According to r2SCAN, Au2Rb3I [No. 139] has an energy spacing of the two uppermost valence bands of 0.00 eV.
At the r2SCAN level, Al8ZrY3 [No. 160] shows an average Y Bader charge of 1.38 e, an average Zr Bader charge of 0.96 e and an average Al Bader charge of -0.64 e.
At the r2SCAN level, antiperovskite Mn3CuN [Pm-3m] shows a bulk elastic modulus of 132 GPa.
According to HSE06, MgHg2F6 [P42/mnm] has a calculated minimum direct band gap of 3.87 eV, a calculated energy gap including spin-orbit interaction of 3.48 eV and a calculated E_g^dir (with SOC) of 3.67 eV.
According to r2SCAN, In2CaF8 [No. 12] has a density-of-states mass of conduction electrons of 0.58 m_0, a conduction band effective density of states N_c at room temperature of 1.1e+19 cm^-3, a splitting between the lowest and second-lowest conduction bands of 3.31 eV, an effective mass of a hole (m*_h) of 11 m_0, a hole DOS mass m_dh of 21 m_0 and an effective density of states in the valence band at room temperature of 2.5e+21 cm^-3.
At the r2SCAN level, Ti5AuSb3 [P63/mcm] shows a λ at the reflectance dip of 400 nm and a minimum reflectance of the dip of 39 %.
According to r2SCAN, La7In [Fm-3m] has a single-crystal elastic constant C11 of 37.8 GPa, a single-crystal elastic constant C12 of 24.5 GPa and a single-crystal elastic constant C44 of 24.4 GPa.
According to r2SCAN+rVV10, Bi3SnK5 [No. 14] has an average atomic basin volume of potassium from Bader analysis of 25.9 Å^3, an average atomic basin volume of tin from Bader analysis of 32.3 Å^3 and an average atomic basin volume of bismuth from Bader analysis of 65.2 Å^3.
According to r2SCAN, LaCa2SiN [No. 123] has a bulk elastic modulus of 71 GPa.
According to r2SCAN, FeCu3S4 [No. 121] has an average atomic basin volume of copper from Bader analysis of 12.8 Å^3, an average atomic basin volume of iron from Bader analysis of 11.7 Å^3 and an average atomic basin volume of sulfur from Bader analysis of 22.7 Å^3.
At the r2SCAN level, InAuS2 [No. 194] shows a calculated bandgap of 1.26 eV.
At the r2SCAN level, OsBa3N3 [No. 176] shows a NN Os–N separation of 1.85 Å and a NN Ba–N separation of 2.87 Å.